{"compound": "NBrCl", "space_group": "#2", "system": "+2.4% biaxial strain in the (100) plane", "method": "rVV10", "remark": "without LO-TO splitting", "top zone-centre optical mode [1/cm]": 2304}
{"compound": "Ta3Mo2Co", "space_group": "P4/mmm", "method": "mBEEF", "cell volume per atom [Å3/atom]": 15.4}
{"compound": "Ag2Au", "space_group": "#63", "system": "on the lattice of Ag2In", "method": "DFT-PBEsol", "mean density of states in a window of roughly ±0.2 eV centred on E_F [states/eV per atom]": 0.299, "directionally averaged bare plasma frequency [eV]": 7.750, "direction-averaged ρλ [10⁻¹⁶ Ω m²]": 9.777}
{"compound": "Ga3AlP2Bi2", "space_group": "#160", "method": "SG4", "cell volume per atom [Å3/atom]": 25.4}